According to DFT-PBEsol, Ti substituting for V in BVS4 in I-4 (1 in 5) has a substitution energy E_sub of -0.17 eV.
At the DFT (r2SCAN) level, Ge substituting for Ga (Ge_Ga) (site 1 of 2) in gallium aluminum nitride GaAl3N4 in Cm (1 in 4) shows a substitution energy E_sub of 3.35 eV.
According to DFT-PBEsol, C substituting for N (C_N) (next to 4 Ge) in SnGe5N8 in R-3m (1 in 16) has a substitution energy E_sub of 2.98 eV.
At the PBE+D3 level, Cd substituting for In (Cd_In) in indium gallium aluminum oxide InGaAl2O6 in R3 (1 in 4) (remark: doubtful: it includes the strain energy of another functional's geometry) shows a substitution energy E_sub of 2.77 eV.
According to DFT-PBEsol, Ta substituting for Zr (4-fold site) in Zr3GeO8 in I-42m (1 in 6) has a substitution energy E_sub of 3.33 eV.
According to PET-OMat-S+D3(BJ) (machine-learned potential), Bi substituting for Sn (Bi_Sn) in SnGe2O6 in C2/c (1 in 4) has a substitution energy E_sub of 2.28 eV.
At the DFT-PBEsol level, Ge substituting for Al (Ge_Al) in lanthanum aluminum oxide LaAlO3 in Imma (1 in 8) shows a substitution energy E_sub of 6.04 eV.
At the DFT-PBEsol level, O substituting for C (site 2 of 6) in Hf2Ta3NbC6 in Pm (1 in 12) shows a substitution energy E_sub of -3.06 eV.
According to DFT-PBEsol, Ga substituting for Co (Ga_Co) in costibite CoSbS in Pmn21 (1 in 8) has a substitution energy E_sub of 1.45 eV.
At the DFT-PBEsol level, Cd substituting for Li in LiMgVO4 in Cmcm (1 in 4) shows a substitution energy E_sub of 3.82 eV.
At the DFT-PBE level, Pb substituting for Ga (Pb_Ga) in gallium aluminum oxide GaAlO3 in R-3 (1 in 8) (remark: doubtful) shows a substitution energy E_sub of 4.41 eV.
According to DFT (r2SCAN), As substituting for Si (As_Si) (3-fold site) in tungsten ruthenium silicide WRuSi in P31m (1 in 9) has a substitution energy E_sub of 1.08 eV.
At the DFT-PBEsol level, Al substituting for Ge (Al_Ge) in Li4GeO4 in Cmcm (1 in 4) shows a substitution energy E_sub of -0.27 eV.
At the SevenNet-l3i5+D3(BJ) (machine-learned potential) level, Si substituting for As (Si_As) (next to 4 Ga) in InGaPAs in R3m (1 in 8) shows a substitution energy E_sub of 1.17 eV.
According to DFT (r2SCAN), Ge substituting for Al (Ge_Al) in cesium silver aluminum chloride Cs2AgAlCl6 in Fm-3m (1 in 4) has a substitution energy E_sub of 3.57 eV.
According to DFT (r2SCAN), Zr substituting for vanadium (Zr_V) in rock-salt VC (1 in 16) (remark: doubtful) has a substitution energy E_sub of 0.34 eV.